hafnium nickel silicide HfNi2Si2 (No. 139), +1% (100) biaxial strain by PBEsol → lattice constant c 9.700 Å, density 8.760 g/cm³, mean distance to the nearest neighbour 2.371 Å, shortest distance from Hf to its first shell of neighbours 2.865 Å, longest distance from Hf to its first shell of neighbours 3.085 Å, strain normal to the (100) plane -1.073 %
Ni4AgCuSn2 intermetallic (No. 123), -1% (100) biaxial strain by PBE → lattice constant c 6.291 Å, density 9.536 g/cm³, mean distance to the nearest neighbour 2.590 Å, shortest distance from Ni to its first shell of neighbours 2.564 Å, longest distance from Ni to its first shell of neighbours 3.322 Å, strain normal to the (100) plane 0.925 %
Ge3Si3N8 (R3), -1.6% biaxial strain in the (10-10) plane by PBEsol → lattice constant c 5.666 Å, density 4.804 g/cm³, mean distance to the nearest neighbour 1.756 Å, shortest distance from Si to its first shell of neighbours 1.722 Å, longest distance from Si to its first shell of neighbours 1.785 Å, strain normal to the (10-10) plane 1.166 %
hexagonal VSi2, -3% (10-10) biaxial strain by r2SCAN → lattice constant c 6.132 Å, density 4.985 g/cm³, mean distance to the nearest neighbour 2.409 Å, shortest distance from V to its first shell of neighbours 2.425 Å, longest distance from V to its first shell of neighbours 2.690 Å, strain normal to the (10-10) plane 1.185 % [measured: unstrained VSi2 (CrSi2 type, P6222): density 4.71 g/cm³ (X-ray density); unstrained VSi2 (hexagonal, P6222): c = 6.359 Å]
CuFe intermetallic (No. 187), -2% (10-10) biaxial strain by PBEsol → lattice constant c 4.146 Å, density 9.001 g/cm³, mean distance to the nearest neighbour 2.424 Å, shortest distance from Cu to its first shell of neighbours 2.424 Å, longest distance from Cu to its first shell of neighbours 2.525 Å, strain normal to the (10-10) plane 2.355 %
ordered Hf0.875Zr0.125N (No. 187), +2% (10-10) biaxial strain by PBEsol → lattice constant c 21.98 Å, density 12.85 g/cm³, mean distance to the nearest neighbour 2.245 Å, shortest distance from N to its first shell of neighbours 2.237 Å, longest distance from N to its first shell of neighbours 2.311 Å, strain normal to the (10-10) plane -1.042 %
iron cobalt oxide Fe3Co2O5 (No. 166), -0.5% [0001] uniaxial strain by PBEsol (remark: doubtful) → lattice constant c 34.55 Å
BiSb3Te6 (No. 160), +0.75% (0001) biaxial strain by PBE+D3(BJ) → lattice constant c 59.43 Å, density 6.908 g/cm³, mean distance to the nearest neighbour 3.056 Å, shortest distance from Bi to its first shell of neighbours 3.066 Å, longest distance from Bi to its first shell of neighbours 3.235 Å, strain normal to the (0001) plane -0.838 %
niobium molybdenum nitride NbMoN2 (No. 174), -1.5% [11-20] uniaxial strain by PBEsol → lattice constant c 5.750 Å, density 8.301 g/cm³, mean distance to the nearest neighbour 2.035 Å, shortest distance from Nb to its first shell of neighbours 2.004 Å, longest distance from Nb to its first shell of neighbours 2.152 Å, mean transverse strain 0.555 %
trigonal Se, +1% (0001) biaxial strain by r2SCAN+D3(BJ) → lattice constant c 5.000 Å, density 4.762 g/cm³, mean distance to the nearest neighbour 2.380 Å, shortest distance from Se to its first shell of neighbours 2.380 Å, longest distance from Se to its first shell of neighbours 2.380 Å, strain normal to the (0001) plane -0.455 % [measured: unstrained Se (grey, P3121): density 4810 kg/m³, or 4.81 g/cm³; unstrained Se (hexagonal (gray, γ), P3121): a = 4.35, c = 4.96 Å (291 K)]
Na9Ga4 intermetallic (No. 63), +3% (001) biaxial strain by r2SCAN (remark: doubtful) → lattice constant c 27.11 Å
europium strontium titanium oxide EuSrTi2O6 (No. 121), +1% (100) biaxial strain by PBEsol → lattice constant c 7.920 Å, density 6.059 g/cm³, mean distance to the nearest neighbour 2.080 Å, shortest distance from Eu to its first shell of neighbours 2.518 Å, longest distance from Eu to its first shell of neighbours 3.029 Å, strain normal to the (100) plane -0.735 %
HfTi2N3 (I4/mmm), +1.2% biaxial strain in the (100) plane by PBEsol → lattice constant c 13.14 Å, density 8.508 g/cm³, mean distance to the nearest neighbour 2.104 Å, shortest distance from Ti to its first shell of neighbours 2.072 Å, longest distance from Ti to its first shell of neighbours 2.297 Å, strain normal to the (100) plane -0.746 %
AgCuCd intermetallic (No. 74) by PBEsol (remark: doubtful) → lattice constant c 7.191 Å
ordered K0.5Li0.5HO (No. 5) by PBE+D3(BJ) (remark: doubtful) → lattice constant c 3.248 Å
HfSiO4 (No. 141), +2.4% [100] uniaxial strain by PBE → lattice constant c 5.974 Å, density 6.658 g/cm³, mean distance to the nearest neighbour 1.725 Å, shortest distance from O to its first shell of neighbours 1.641 Å, longest distance from O to its first shell of neighbours 1.643 Å, mean transverse strain -0.376 % [measured: unstrained HfSiO4 (hafnon, I41/amd): density 6.97 g/cm³ (calculated from X-ray cell, synthetic); unstrained HfSiO4 (hafnon, zircon type, I41/amd): a = 6.58, c = 5.98 Å (X-ray diffraction)]
Pd2Si (P63/mmc), at 20 GPa by r2SCAN (remark: doubtful) → lattice constant c 5.354 Å
ordered Mg0.25Cd0.5Zn0.25O (No. 156), -2.4% (10-10) biaxial strain by PBEsol → lattice constant c 10.94 Å, density 5.727 g/cm³, mean distance to the nearest neighbour 2.024 Å, shortest distance from Mg to its first shell of neighbours 1.951 Å, longest distance from Mg to its first shell of neighbours 2.040 Å, strain normal to the (10-10) plane 3.193 %
yttrium scandium nitride YSc4N5 (No. 87), +2% (110) biaxial strain by PBEsol → lattice constant c 4.658 Å, density 4.623 g/cm³, mean distance to the nearest neighbour 2.220 Å, shortest distance from Sc to its first shell of neighbours 2.182 Å, longest distance from Sc to its first shell of neighbours 2.338 Å, strain normal to the (110) plane -0.931 %
sodium fluoride Na2F3 (No. 167) by PBEsol (remark: doubtful) → lattice constant c 13.79 Å
defect chalcopyrite HgGa2Se4, -3% (110) biaxial strain by r2SCAN → lattice constant c 10.52 Å, density 6.179 g/cm³, mean distance to the nearest neighbour 2.439 Å, shortest distance from Ga to its first shell of neighbours 2.397 Å, longest distance from Ga to its first shell of neighbours 2.419 Å, strain normal to the (110) plane 2.284 % [measured: unstrained HgGa2Se4 (tetragonal, I-4): c = 10.76 Å, density 6.185 g/cm³ (X-ray density)]
ZrO2 (P42/nmc), -1% uniaxial strain along [100] by PBEsol → lattice constant c 5.181 Å, density 6.165 g/cm³, mean distance to the nearest neighbour 2.072 Å, shortest distance from O to its first shell of neighbours 2.068 Å, longest distance from O to its first shell of neighbours 2.082 Å, mean transverse strain 0.345 % [measured: unstrained ZrO2 (tetragonal, P42/nmc): a = 3.598, c = 5.152 Å, density 6.1 g/cm³ (high-temperature form)]
GeO2 (No. 119), -1% (100) biaxial strain by PBE → lattice constant c 5.068 Å, density 3.299 g/cm³, mean distance to the nearest neighbour 1.779 Å, shortest distance from O to its first shell of neighbours 1.777 Å, longest distance from O to its first shell of neighbours 1.786 Å, strain normal to the (100) plane 0.817 % [measured: unstrained GeO2 (rutile, P42/mnm): density 6.26 g/cm³ (X-ray)]
calcium titanium oxide CaTiO3 (No. 160) by PBE (remark: doubtful) → lattice constant c 6.853 Å